Computed values

crystal & symmetry & case & method & remark & volume [Å³ per atom] \\
\hline
MnCu2Ga & P4/mmm & - & GGA-PBEsol & not the ground state & 12.1 \\
La4Mg3Ga & R-3m & pressurized to 2 GPa & r2SCAN meta-GGA & - & 28.6 \\